First-principles data

Within PBEsol, the (001) facet of Co (space group Fd-3m) (7.5 Å thick) is found to have an average DOS within approximately ±0.2 eV of the Fermi level of 1.214 states/eV per atom, a spin polarisation near the Fermi level of -74.88 % and a maximum site-projected spin moment of 1.826 μB. Within LDA, Ti2Sn (space group P6_3/mmc) (remark: doubtful) is found to have an average DOS within approximately ±0.2 eV of the Fermi level of 0.558 states/eV per atom. Within PBE, a (100) slab of TaMo (~10 Å thick, outermost Ta replaced by Ti) is found to have an average distance from each atom to its closest neighbor of 2.694 Å, a geometric thickness (center to center of the outermost atoms) of 7.888 Å and a distance from a substituent to the closest unsubstituted atom of the slab of 2.680 Å. Within HSE03, TaVNb2O10 (space group P1) (remark: doubtful: it includes the strain energy of another functional's geometry) is found to have a formation energy referenced to the Cm phases of TaNbO5 and VNbO5 of 21.53 meV atom⁻¹. In experiments on CsCl (Pm-3m), the band gap is 8.2 eV. Within HSE06@PBE, rock-salt CsCl is found to have a calculated minimum direct energy gap of 6.351 eV. Within PET-MAD-S 1.6+D3(BJ) (machine-learned potential), a two-dimensional (2D) nanosheet of 3R-MoSe2 (space group R3m) (4 layers thick) is found to have a cleavage energy of 0.47 J/m². The (11-20) facet of CdGeO3 (space group R-3c) (10.6 Å thick) was studied in LDA (remark: doubtful: the cells may differ in a second way, such as a distortion that only some of them made, so their differences needn't come from the stated change), where its calculated minimum direct energy gap equals 1.109 eV. Sr2ZrTiO6 (space group I4/m) was studied in PBEsol, where its direction-averaged optical dielectric constant equals 5.384, its static refractive index n(0) averaged over directions equals 2.320 and its linear birefringence (e-ray index minus o-ray index) equals 0.019. The (010) facet of MnWSi2 (space group Amm2) (4.5 Å thick) was studied in PET-OMat-S (machine-learned potential), where its surface energy equals 2.19 J/m². Within PBEsol, neutral Te_{Bi} in maslovite (PtBiTe) (24-atom supercell) is found to have an average DOS within approximately ±0.4 eV of the Fermi level of 0.480 states/eV per atom. A neutral Zn vacancy in spinel ZnGa2O4 (space group Fd-3m) (28-atom cell) was studied in r²SCAN, where its calculated widest gap in the density of states around E_F equals 2.533 eV and its calculated energy gap between occupied and unoccupied states equals 0.217 eV. Within r²SCAN, Be2AlNi3 (space group P-3m1) is found to have an average DOS within approximately ±0.4 eV of the Fermi level of 0.480 states/eV per atom. Within PBEsol, the (110) surface of LiRhAl2 (space group Fm-3m) (6.4 Å film) is found to have an average distance from each atom to its closest neighbor of 2.542 Å, a geometric slab thickness excluding atomic radii of 5.345 Å and a minimum atomic pair distance r_min of 2.496 Å. The (10-10) facet of Pd2Si (space group P-62m) (22.4 Å thick) was studied in PBEsol, where its surface energy equals 1.74 J/m². The (11-20) surface of ScCu2GaO4 (space group P-3m1) (6.2 Å film) was studied in PBEsol, where its ionization potential equals 4.55 eV. V2NbN3 (space group P-62m) was studied in TPSS, where its average DOS within approximately ±0.4 eV of the Fermi level equals 0.282 states/eV per atom. MnNi2Ge2 (space group Cmcm) was studied in r²SCAN (remark: doubtful), where its average DOS within approximately ±0.2 eV of the Fermi level equals 1.323 states/eV per atom. As_{S} in B1 PbS (1 in every 16 substituted) was studied in PET-OMat-S (machine-learned potential), where its substitutional energy equals 1.50 eV. The (100) surface of CoNiGe2 (space group Pmn21) (5.1 Å film) was studied in PBE, where its average DOS within approximately ±0.4 eV of the Fermi level equals 0.757 states/eV per atom. The (110) surface of B2 ScAg (space group Pm-3m) (12.0 Å film) was studied in PW91 (remark: doubtful: it includes the strain energy of another functional's geometry), where its surface energy equals 1.13 J/m². Within PBE, the (001) facet of Ta2VC3 (space group Immm) (9.3 Å thick) is found to have a surface energy of 3.43 J/m². Within r²SCAN, Zn substituting for Ga in ScInGaN3 (space group P3m1) (1 in 4) (remark: doubtful: it includes the strain energy of another functional's geometry) is found to have a substitutional energy of 2.29 eV. Within LDA, Au_{Co} in TiNbCo4 (space group F-43m) (1 in every 16 substituted) is found to have a substitutional energy of 1.06 eV. Within PBEsol, the (001) facet of Ruddlesden-Popper Ba2RuO4 (20.0 Å thick) is found to have a workfunction of 2.07 eV.